Simulation summary

Calculations on thermal ALD of NiSi on Ni/Si-terminated NiSi(010) (axes b < a < c) from Ni(acac)2, then SiH4 (doses: 10 Pa for 2 s then 100 Pa for 10 s, with 5 s purges, acac: acetylacetonate) with a mean-field microkinetic model on rev-vdW-DF2 (worse than guessing on published processes) (remark: this model missed its lab check; the precursor already loosens a ligand as it lands; the model has no sink for the precursor's carbon, so any that stays limits growth; saturation is unsure, as dense layers rebuild the surface; no growth of NiSi, with solid SiO2 favoured; that may be false, as this functional puts deposition too far uphill) yield a net per-cycle Ni growth at 100 °C of 0.00 atoms/nm², a net per-cycle Si growth at 100 °C of 0.00 atoms/nm², a net per-cycle Ni growth at 400 °C of 0.00 atoms/nm² and a net per-cycle Si growth at 400 °C of 0.00 atoms/nm². Calculations on thermal ALD of Ni on Ni(111) from NiCl2, then NH3, then H2 (doses: 10 Pa for 2 s then 100 Pa for 10 s then 100 Pa for 10 s, with 5 s purges) with a mean-field microkinetic model on RPBE//rev-vdW-DF2 (worse than guessing on published processes) (remark: this model missed its lab check; depends on steps whose barriers are unknown; growth may be false or begin too cold, as the functionals may put it too far downhill; self-limited growth) yield a net per-cycle Ni growth at 100 °C of 0.69 atoms/nm², a net per-cycle Ni growth at 200 °C of 1.6 atoms/nm², a net per-cycle Ni growth at 300 °C of 2.4 atoms/nm² and a net per-cycle Ni growth at 400 °C of 1.3 atoms/nm². Calculations on thermal ALD, film: NiSi2, starting surface: NiSi2(111), Si-terminated, pulse sequence: NiCl2, SiH2I2 (doses: 10 Pa for 2 s then 100 Pa for 10 s, with 5 s purges) with a mean-field microkinetic model on rev-vdW-DF2 (worse than guessing on published processes) (remark: this model missed its lab check; growth may be false or begin too cold, as the functionals may put it too far downhill; growth from the precursor alone may be false; some by-products' volatility is assumed; saturation is unsure, as dense layers rebuild the surface; no growth of NiSi2; not yet steady; growth may be false, as a reactant would probably just condense) yield a net per-cycle Ni growth at 100 °C of 0.00 atoms/nm² and a net per-cycle Si growth at 100 °C of 0.00 atoms/nm². Calculations on a Ni(CH2CHCH2)2/purge/SiH4/purge/H2/purge thermal ALD cycle for Ni2Si on δ-Ni2Si(100) (Ni-terminated, axes ordered b < a < c) (doses: 10 Pa for 2 s then 100 Pa for 10 s then 100 Pa for 10 s, with 5 s purges) with a mean-field microkinetic model on r2SCAN+rVV10//rev-vdW-DF2 (worse than guessing on published processes) (remark: this model missed its lab check; growth from the precursor alone may be false; the precursor already loosens a ligand as it lands; the model has no sink for the precursor's carbon, so any that stays limits growth; saturation is unsure, as dense layers rebuild the surface; unlimited, CVD-like growth from an endless supply of gas, off the film's composition, with solid C favoured; the amount may depend on the film's assumed reach) yield a net per-cycle Ni growth at 300 °C of 410 atoms/nm² and a net per-cycle Si growth at 300 °C of 820 atoms/nm².